{"compound": "CaHg(CO3)2", "space_group": "R-3", "method": "G0W0@r²SCAN, before the exciton", "theoretical G₀W₀ quasiparticle gap (excitonic effects neglected) [eV]": 4.59}
{"compound": "(010)-oriented Sc7Si2Te2 surface", "space_group": "Imm2", "method": "DFT-r2SCAN", "ΔE_ads of undissociated CH4 at the r²SCAN level [eV]": -0.17}